Computed values

Q: What does transition-state theory on rev-vdW-DF2//r2SCAN+rVV10 give for the reaction Mo(CO)6 → Mo(CO)5* + CO at a full inhibitor layer of butyl(dimethylamino)dimethylsilane (bound by SiMe2(nBu)(NMe2) + H* → SiC6H15* + C2H7N; 2.1 per nm²) on OH-terminated amorphous SiO2 (4.1 OH nm⁻²) (1.45 nm² cell, gas at 10 Pa) (remark: not checked against measurements; one patch of a glass that a learned potential made; the slab has a lower form; with estimated vibrations)?
A: The log10 of the net rate per site in s⁻¹ at 150 °C, ignoring competing reactions is -17.8, the log10 of the net rate per site in s⁻¹ at 250 °C, ignoring competing reactions is -14.5 and the log10 of the net rate per site in s⁻¹ at 350 °C, ignoring competing reactions is -12.2.

Q: What does transition-state theory on r2SCAN+rVV10 give for the reaction MoOCl4 → MoOCl3* + Cl* at a full inhibitor layer of bis(dimethylamino)dimethylsilane (bound by SiMe2(NMe2)2 → SiC4H12N* + C2H6N*; 1.1 per nm²) on bare TiN(100) (1.78 nm² cell, gas at 10 Pa) (remark: not checked against measurements; the product can fall back, so it assumes a further step that takes 1 s; with estimated vibrations)?
A: The log10 of the net rate per site in s⁻¹ at 250 °C, ignoring competing reactions is -8.8, the log10 of the net rate per site in s⁻¹ at 400 °C, ignoring competing reactions is -6.7 and the log10 of the net rate per site in s⁻¹ at 550 °C, ignoring competing reactions is -5.4.